First-principles data

| Crystal | Symmetry | Functional | Density of states within about 0.2 eV of the Fermi energy [states/eV per atom] |
|---|---|---|---|
| CuRu<sub>2</sub> | P4/mmm, #123 | PBE | 1.567 |